In2B2Al3As7 (space group R3m, No. 160); GFN1-xTB (tight binding); mean atomic volume 20.3 A^3/atom
EuPt4Ag (space group F-43m); PET-OMat-S (machine-learned potential) (remark: not the ground state); formation enthalpy -0.57 eV/atom
titanium sesquisulfide (Ti2S3) (space group R-3, No. 148), under uniaxial strain of +1.5% in the [11-20] direction; r2SCAN meta-GGA; mean atomic volume 17.8 A^3/atom
Ga3ZnCa (space group I-4m2, No. 119); PET-MAD-S 1.6 (machine-learned potential); Voigt–Reuss–Hill shear modulus 30.88 GPa; modulus of elasticity (Hill average) 78.90 GPa; stiffness matrix element C11 106.2 GPa; stiffness matrix element C12 27.79 GPa; stiffness matrix element C13 34.79 GPa; stiffness matrix element C33 128.4 GPa